Simulation summary

trigonal cesium rubidium chloride Cs₂RbCl₃ [#164] / r2SCAN+rVV10 / ρ: 3.23 g cm⁻³ / ΔE vs. competing phases: 30 meV per atom / atomisation energy per atom: 3.34 eV/atom